With rev-vdW-DF2, we obtain for a bilayer of GaSe-type Ga2SSe (S-Ga-Ga-Se from the bottom) on GaSe-type Ga2SSe (Se-Ga-Ga-S from the bottom) in AbbA BccB stacking (sites lettered from the bottom, anions in capitals) (remark: not checked against measurements) a VBM relative to the vacuum level above of -5.777 eV and a CBM energy referenced to the top-surface vacuum level of -4.113 eV.
With r2SCAN meta-GGA, we obtain for monolayer SiGeSe2 in the SnS structure, Si and Se on top, Ge and Se at the bottom (relaxed from a polar initial structure) (remark: not checked against measurements; another form is lower than the polar one) a VBM relative to the vacuum level above of -5.509 eV and a CBM energy referenced to the top-surface vacuum level of -3.834 eV.
With rev-vdW-DF2 with spin-orbit coupling, we obtain for a bilayer of GaSe-type Ga2SSe (S-Ga-Ga-Se from the bottom) on SnS2 in AbC AccA stacking (bottom-up stacking notation, uppercase anions, strained into a commensurate 1×1 cell) (remark: not checked against measurements) a valence-band maximum (VBM) energy referenced to the upper vacuum level, at a fraction 0.21 of the path from Γ to K of -5.970 eV, a fraction of the VBM state localized on layer 1 from the bottom of 11 %, a fraction of the VBM state localized on layer 2 from the bottom of 89 %, a vacuum-aligned CBM at M (top-side vacuum reference) of -5.132 eV, a fraction of the CBM state localized on layer 1 from the bottom of 96 % and a fraction of the CBM state localized on layer 2 from the bottom of 4 %.
With DFT-LDA, we obtain for a parallel bilayer of H-WTe2 on HfS2 in AbC AbA stacking (bottom-up stacking notation, uppercase anions, strained into a commensurate 1×1 cell) (remark: not checked against measurements; rough, as the gap is nearly or fully closed) a VBM relative to the vacuum level above of -5.003 eV and a CBM energy referenced to the top-surface vacuum level of -5.008 eV.
With rev-vdW-DF2, we obtain for monolayer PtS2 on a polar monolayer of CuBiP2S6 (√3×√3 on 1×1 cells, rotated by 30°, the polar layer strained to fit, the polar layer's dipole away from PtS2, which lies on its side without the Cu) (remark: not checked against measurements) a VBM relative to the vacuum level above of -6.353 eV and a CBM energy referenced to the top-surface vacuum level of -4.813 eV.
With r2SCAN meta-GGA, we obtain for monolayer PbSnSeTe in the SnS structure (Sn, Se above, Pb, Te below) (relaxed from a polar initial structure) (remark: not checked against measurements) a VBM relative to the vacuum level above of -4.857 eV and a CBM energy referenced to the top-surface vacuum level of -3.399 eV.
Calculations on an antiparallel bilayer of MgCl2 on ZrS2 in AbC AcB stacking (sites lettered from the bottom, anions in capitals, strained to a common lattice) with optB86b-vdW (remark: not checked against measurements) yield a VBM relative to the vacuum level above of -6.452 eV and a CBM energy referenced to the top-surface vacuum level of -5.375 eV.